Within r2SCAN meta-GGA, Sb$_{\mathrm{Te}}$ (next to 2 Cd and 2 Mg) in Mg$_3$CdTe$_4$ in P$\bar{4}$m2, #115 (1 in 16) (remark: doubtful) is found to have a net spin moment of the cell of 0.333 μB and a largest spin moment on one atom of 0.110 μB.
Within r2SCAN+rVV10, Pb$_{\mathrm{Tl}}$ in Tl$_2$ZrBr$_6$ in C2/m, #12 (1 in 8) is found to have a net spin moment of the cell of 1 μB and a largest spin moment on one atom of 0.520 μB.
Within DFT-LDA, As$_{\mathrm{P}}$ in ZnFePO$_5$ in P$\bar{1}$, #2 (1 in 4) is found to have a net spin moment of the cell of 0.001 μB and a largest spin moment on one atom of 3.909 μB.
Zn$_{\mathrm{Ge}}$ in GeCu$_2$O$_4$ in C2/c, #15 (1 in 4) was studied in MGGAC, where its net spin moment of the cell equals 0.009 μB and its largest spin moment on one atom equals 0.582 μB.